DFT results

Crystal  Symmetry  Case  Functional  Remark  E_vac − EF [eV]
YCo2Ge2  No. 139  (100) surface, 3.9 Å slab  HSE  -  4.31
Ba2ZnSn  No. 225  (110) surface, 11.6 Å slab  sX-LDA  -  2.74
Hf3MoRu2  P4/mmm  (110) surface, 11.4 Å film  HSE  -  4.30
Ag2CuSn  No. 59  (100) surface, 9.2 Å slab  GGA-PBEsol  -  4.60
RuCo2Al3  No. 123  (110) surface, 8.2 Å slab  HSE12  doubtful: the cells may be in different spin or electronic states, so their differences needn't come from the stated change  4.67
ScAgCuIn  No. 216  (110) surface, 13.8 Å slab  HSE12  -  4.13
Pd2B  No. 58  (001) surface, 7.8 Å slab  GGA-PBEsol  -  5.08
ZrTe  -  Se on the Te site (SeTe) in a sheet, 1 in every 18 substituted  r²SCAN  -  3.71